First-principles data

formula	space group	case	functional	remark	result
FePd7	Fmmm	Ni substituting for Pd (next to 12 Pd), 1 of 28 replaced	DFT (r2SCAN)	-	electronic density of states near the Fermi level (within about 0.4 eV) 0.858 states/eV per atom; spin polarization P close to the Fermi level -37.53 %; net spin magnetization integrated over the cell 24.07 μB; maximum site-projected spin moment 3.598 μB
Na2PbMnCl6	R3	Cr substituting for Mn, 1 of 4 replaced	DD-RSH-CAM	doubtful	calculated widest band gap in the vicinity of the Fermi level 5.176 eV; calculated energy gap between occupied and unoccupied states 5.176 eV
Ir4Co	I4/m	(110)-oriented surface, 12.6 Å thin film	hybrid DFT (HSE06)	-	total magnetic moment per atom 0.50 Bohr magnetons per atom
LaCoPdP2	P4/nmm	(110)-oriented surface, 8.2 Å thin film	DFT (r2SCAN)	-	work function Φ 3.95 eV